First-principles data

rev-vdW-DF2 run on CHCCH(CH)O(ads) → CHCHO(ads) + CHC(ads) on Rh(100) (remark: not checked against measurements) finished: ΔE_rxn (species adsorbed separately) = -0.88 eV